Simulation summary

Calculations on WCrN2 (space group P-3m1) with DFT-PBEsol yield a magnetic moment of 0.00 μB per atom. With RPBE, we obtain for Sr2ZrRuO6 (space group C2/m) a magnetic moment of 0.20 μB per atom.